[r²SCAN+rVV10] cubic Fr2ReI6 [No. 225]: electron DOS mass mde = 1.8 m0, 300 K effective density of conduction-band states NC = 6.3e+19 per cm³, ΔE to next CB (same spin) = 0.15 eV, valence-band hole effective mass = 1.3 m0, DOS effective mass m*_DOS (holes) = 3.1 m0, valence band effective density of states Nv at room temperature = 1.3e+20 per cm³
[r²SCAN] SrCu2O4 [I41/a]: electron DOS mass mde = 5.9 m0, 300 K effective density of conduction-band states NC = 3.6e+20 per cm³, energy separation to the next conduction band = 0.35 eV, valence-band hole effective mass = 10 m0, DOS effective mass m*_DOS (holes) = 25 m0, valence band effective density of states Nv at room temperature = 3.1e+21 per cm³
[r²SCAN+U] triclinic MgMnV5O12 [No. 1]: electron DOS mass mde = 4.8 m0, 300 K effective density of conduction-band states NC = 2.6e+20 per cm³, ΔE to next CB (same spin) = 0.08 eV, E_CBM(opposite spin) − E_CBM = 0.48 eV, valence-band hole effective mass = 7.3 m0, DOS effective mass m*_DOS (holes) = 5.0 m0
[r²SCAN+rVV10] monoclinic CsCuS3 [No. 15]: electron DOS mass mde = 2.3 m0, 300 K effective density of conduction-band states NC = 9e+19 per cm³, energy separation to the next conduction band = 0.16 eV, valence-band hole effective mass = 1.2 m0, DOS effective mass m*_DOS (holes) = 2.3 m0, valence band effective density of states Nv at room temperature = 8.9e+19 per cm³